filled skutterudite Ru4LaAs12 in Im-3, cubic
functional: r²SCAN
volume: 18 Å³ per atom

tetragonal Dy2Ge2O7
functional: GGA-PBEsol
density: 6.77 g/cm³
energy above competing phases: 34 meV/atom

Na3Ga3WO14As2 in P321, trigonal
functional: r²SCAN
density: 4.70 g/cm³
energy above competing phases: 19 meV/atom
cohesive energy: 4.79 eV/atom

lutetium tantalum oxide (LuTaO4) in P2/c, monoclinic, interstitial copper
functional: r²SCAN, against HSE06's band edges
defect's donor level, below the conduction-band bottom: 1.16 eV
defect's acceptor level, above the valence-band top: 4.60 eV

Al2CsSbTe2 in P-4m2, tetragonal
functional: r²SCAN+rVV10
magnetic moment: 0.0 μB per atom

actinium vanadium oxide (AcVO4) in P21/c, monoclinic
functional: r²SCAN+rVV10
magnetic moment: 0.0 μB per atom

indium gallium bismuth phosphide (In12Ga4BiP15) in P-4m2, tetragonal
functional: r²SCAN
formation energy: -0.4 eV per atom

zinc molybdenum oxide (ZnMo2O4) in C2/c, monoclinic
functional: r²SCAN+U
mean surface energy of the equilibrium shape: 1.08 J/m²
share of the equilibrium shape on its main form of face: 41 %
flatness of the equilibrium shape: 1.4
elongation of the equilibrium shape: 1.06
sphericity of the equilibrium shape: 0.85
formation energy of a 5 nm particle: -1.655 eV per atom

dysprosium ruthenium boride (DyRuB2) in Pnma, orthorhombic
functional: GGA-PBEsol
shear modulus: 119 GPa
Young's modulus: 299 GPa

Ca2Nb3Ge4 in P21/c
functional: r²SCAN
density: 6.25 g/cm³
cohesive energy: 4.90 eV/atom
states at Fermi level: 0.556 per eV per atom

nickel zirconium telluride (NiZr2Te4) in P-3m1, trigonal
functional: r²SCAN
calculated band gap: 0.0 eV

nickel molybdenum oxide (Ni3MoO6) in R3, rhombohedral
functional: r²SCAN+U
shear modulus: 73 GPa
Young's modulus: 191 GPa